monoclinic HfO2 (P21/c), S on O's site next to Zr on Hf's site, charge -1, spin 1/2, on the O site with 3 Hf at a mean 2.08 Å, about C1 symmetry, nucleus: Hf with 6 O at 2.04 to 2.34 Å and 1 S at 2.37 Å, 4.47 Å from the atom with the most spin by HSE06 → net spin on the atom (in its Voronoi cell) 0.004 electrons, net d spin on the atom (in its PAW sphere) 0.002 electrons
4H-SiC (P6₃mc), Mg_Si-B_C complex, 4H polytype, charge -2, spin 1/2, on the quasi-cubic site of C and the quasi-cubic site of Si, about C3v symmetry, nucleus: Si with 4 C at 1.89 to 1.91 Å, 2.89 Å from the atom with the most spin by HSE06 → net spin on the atom (in its Voronoi cell) 0.006 electrons, net s spin on the atom (in its PAW sphere) 0.002 electrons, net p spin on the atom (in its PAW sphere) -0.002 electrons, net d spin on the atom (in its PAW sphere) 0.001 electrons